Ga2GeS [I-42d], holes by r²SCAN with spin–orbit coupling (remark: The undoped crystal's own electrons and holes change the coefficient by 10 μV/K or more up to 10¹⁸ per cm³ at 900 K, and the second set's often at heavier doping and lower temperature too. Those values hang on the gap, and on giving electrons and holes the same relaxation time. r2SCAN usually makes a gap too narrow. HSE06 gives these bands a gap of 1.54 eV) => Seebeck coefficient at 600 K and a carrier concentration of 1e+18 cm⁻³ 717 μV/K, Seebeck coefficient at 600 K and a carrier concentration of 1e+19 cm⁻³ 520 μV/K, Seebeck coefficient at 600 K and a carrier concentration of 1e+20 cm⁻³ 326 μV/K, Seebeck coefficient at 600 K and a carrier concentration of 1e+21 cm⁻³ 148 μV/K
PaCl5 [C2/c], holes by r²SCAN with spin–orbit coupling => Seebeck coefficient at 600 K and a carrier concentration of 1e+18 cm⁻³ 745 μV/K, Seebeck coefficient at 600 K and a carrier concentration of 1e+19 cm⁻³ 547 μV/K, Seebeck coefficient at 600 K and a carrier concentration of 1e+20 cm⁻³ 350 μV/K, Seebeck coefficient at 600 K and a carrier concentration of 1e+21 cm⁻³ 167 μV/K
Hg2CdTe3 [No. 9], valence-band holes by r²SCAN with spin–orbit coupling (remark: The undoped crystal's own electrons and holes change the coefficient by 10 μV/K or more up to 10¹⁹ per cm³ at 300 K, up to 10¹⁹ at 600 K and up to 10²⁰ at 900 K, and the second set's often at heavier doping and lower temperature too. Those values, of which some even have their sign reversed, hang on the gap, and on giving electrons and holes the same relaxation time. r2SCAN can close a real gap. HSE06 gives these bands a gap of 0.18 eV) => Seebeck coefficient at 600 K and a carrier concentration of 1e+18 cm⁻³ -50 μV/K, Seebeck coefficient at 600 K and a carrier concentration of 1e+19 cm⁻³ 88 μV/K, Seebeck coefficient at 600 K and a carrier concentration of 1e+20 cm⁻³ 155 μV/K, Seebeck coefficient at 600 K and a carrier concentration of 1e+21 cm⁻³ 53 μV/K
rock-salt tin telluride, negative charge carriers (e⁻) by HSE06 with spin–orbit coupling => Seebeck coefficient at 600 K and a carrier concentration of 1e+18 cm⁻³ 47 μV/K, Seebeck coefficient at 600 K and a carrier concentration of 1e+19 cm⁻³ -162 μV/K, Seebeck coefficient at 600 K and a carrier concentration of 1e+20 cm⁻³ -186 μV/K, Seebeck coefficient at 600 K and a carrier concentration of 1e+21 cm⁻³ -102 μV/K
MoSeS [P-3m1], electrons by HSE06 with spin–orbit coupling => Seebeck coefficient at 600 K and a carrier concentration of 1e+18 cm⁻³ -733 μV/K, Seebeck coefficient at 600 K and a carrier concentration of 1e+19 cm⁻³ -535 μV/K, Seebeck coefficient at 600 K and a carrier concentration of 1e+20 cm⁻³ -338 μV/K, Seebeck coefficient at 600 K and a carrier concentration of 1e+21 cm⁻³ -151 μV/K
SrAg2GeSeS3 [No. 1], valence-band holes by HSE06 with spin–orbit coupling => Seebeck coefficient at 600 K and a carrier concentration of 1e+18 cm⁻³ 478 μV/K, Seebeck coefficient at 600 K and a carrier concentration of 1e+19 cm⁻³ 283 μV/K, Seebeck coefficient at 600 K and a carrier concentration of 1e+20 cm⁻³ 115 μV/K
YBiSe3 [P21/m], holes by r²SCAN with spin–orbit coupling (remark: The undoped crystal's own electrons and holes change the coefficient by 10 μV/K or more up to 10¹⁸ per cm³ at 900 K, and the second set's often at heavier doping and lower temperature too. Those values hang on the gap, and on giving electrons and holes the same relaxation time. r2SCAN usually makes a gap too narrow. HSE06 gives these bands a gap of 1.04 eV) => Seebeck coefficient at 600 K and a carrier concentration of 1e+18 cm⁻³ 569 μV/K, Seebeck coefficient at 600 K and a carrier concentration of 1e+19 cm⁻³ 372 μV/K, Seebeck coefficient at 600 K and a carrier concentration of 1e+20 cm⁻³ 185 μV/K, Seebeck coefficient at 600 K and a carrier concentration of 1e+21 cm⁻³ 83 μV/K
SrBiS2F [No. 129], valence-band holes by r²SCAN with spin–orbit coupling (remark: The undoped crystal's own electrons and holes change the coefficient by 10 μV/K or more up to 10¹⁸ per cm³ at 600 K and up to 10¹⁹ at 900 K, and the second set's often at heavier doping and lower temperature too. Those values, of which some even have their sign reversed, hang on the gap, and on giving electrons and holes the same relaxation time. r2SCAN usually makes a gap too narrow. HSE06 gives these bands a gap of 0.70 eV) => Seebeck coefficient at 600 K and a carrier concentration of 1e+18 cm⁻³ 188 μV/K, Seebeck coefficient at 600 K and a carrier concentration of 1e+19 cm⁻³ 360 μV/K, Seebeck coefficient at 600 K and a carrier concentration of 1e+20 cm⁻³ 173 μV/K, Seebeck coefficient at 600 K and a carrier concentration of 1e+21 cm⁻³ 50 μV/K
LaBiO4 [No. 88], valence-band holes by r²SCAN with spin–orbit coupling => Seebeck coefficient at 600 K and a carrier concentration of 1e+18 cm⁻³ 826 μV/K, Seebeck coefficient at 600 K and a carrier concentration of 1e+19 cm⁻³ 628 μV/K, Seebeck coefficient at 600 K and a carrier concentration of 1e+20 cm⁻³ 430 μV/K, Seebeck coefficient at 600 K and a carrier concentration of 1e+21 cm⁻³ 231 μV/K
RbSrCl3 [No. 62], negative charge carriers (e⁻) by r²SCAN with spin–orbit coupling => Seebeck coefficient at 600 K and a carrier concentration of 1e+18 cm⁻³ -474 μV/K, Seebeck coefficient at 600 K and a carrier concentration of 1e+19 cm⁻³ -279 μV/K, Seebeck coefficient at 600 K and a carrier concentration of 1e+20 cm⁻³ -110 μV/K
Cu3GaAl2Se6 [No. 5], negative charge carriers (e⁻) by r²SCAN with spin–orbit coupling => Seebeck coefficient at 600 K and a carrier concentration of 1e+18 cm⁻³ -338 μV/K, Seebeck coefficient at 600 K and a carrier concentration of 1e+19 cm⁻³ -159 μV/K, Seebeck coefficient at 600 K and a carrier concentration of 1e+20 cm⁻³ -51 μV/K
La2Si2O7 [C2/m], electrons by HSE06 with spin–orbit coupling => Seebeck coefficient at 600 K and a carrier concentration of 1e+18 cm⁻³ -516 μV/K, Seebeck coefficient at 600 K and a carrier concentration of 1e+19 cm⁻³ -320 μV/K, Seebeck coefficient at 600 K and a carrier concentration of 1e+20 cm⁻³ -143 μV/K, Seebeck coefficient at 600 K and a carrier concentration of 1e+21 cm⁻³ -96 μV/K
Ga7Se10 [No. 155], valence-band holes by r²SCAN with spin–orbit coupling (remark: The holes are so heavy that they may hop rather than move in bands, which the calculation assumes) => Seebeck coefficient at 600 K and a carrier concentration of 1e+18 cm⁻³ 720 μV/K, Seebeck coefficient at 600 K and a carrier concentration of 1e+19 cm⁻³ 522 μV/K, Seebeck coefficient at 600 K and a carrier concentration of 1e+20 cm⁻³ 323 μV/K, Seebeck coefficient at 600 K and a carrier concentration of 1e+21 cm⁻³ 128 μV/K
lanthanum fluoride selenide [No. 187], negative charge carriers (e⁻) by HSE06 with spin–orbit coupling => Seebeck coefficient at 600 K and a carrier concentration of 1e+18 cm⁻³ -450 μV/K, Seebeck coefficient at 600 K and a carrier concentration of 1e+19 cm⁻³ -257 μV/K, Seebeck coefficient at 600 K and a carrier concentration of 1e+20 cm⁻³ -97 μV/K
monazite-type calcium selenate, valence-band holes by HSE06 with spin–orbit coupling (remark: The holes are so heavy that they may hop rather than move in bands, which the calculation assumes) => Seebeck coefficient at 600 K and a carrier concentration of 1e+18 cm⁻³ 826 μV/K, Seebeck coefficient at 600 K and a carrier concentration of 1e+19 cm⁻³ 628 μV/K, Seebeck coefficient at 600 K and a carrier concentration of 1e+20 cm⁻³ 430 μV/K, Seebeck coefficient at 600 K and a carrier concentration of 1e+21 cm⁻³ 232 μV/K
BaSr3Sb2O [I4mm], holes by r²SCAN with spin–orbit coupling (remark: The undoped crystal's own electrons and holes change the coefficient by 10 μV/K or more up to 10¹⁸ per cm³ at 900 K, and the second set's often at heavier doping and lower temperature too. Those values hang on the gap, and on giving electrons and holes the same relaxation time. r2SCAN usually makes a gap too narrow. HSE06 gives these bands a gap of 1.13 eV) => Seebeck coefficient at 600 K and a carrier concentration of 1e+18 cm⁻³ 508 μV/K, Seebeck coefficient at 600 K and a carrier concentration of 1e+19 cm⁻³ 312 μV/K, Seebeck coefficient at 600 K and a carrier concentration of 1e+20 cm⁻³ 135 μV/K, Seebeck coefficient at 600 K and a carrier concentration of 1e+21 cm⁻³ 48 μV/K